rock-salt BaTe (Fm-3m), (110) surface, 7.4 Å film | MACE-MPA-0 (machine-learned potential) | surface energy γ 0.54 J/m²
karrooite (magnesium dititanate) (Cmcm, orthorhombic), (0 0 1) facet, 5.0 Å thick film | r2SCAN meta-GGA | surface energy γ 1.48 J/m²
AlNb2C MAX phase (P63/mmc, hexagonal), (11-20) facet, 7.7 Å thick film | DFT (PBEsol) | surface energy γ 2.91 J/m²
FeNi (P-6m2, hexagonal), (11-20) facet, 8.6 Å thick film | DFT (PBEsol) | surface energy γ 2.63 J/m²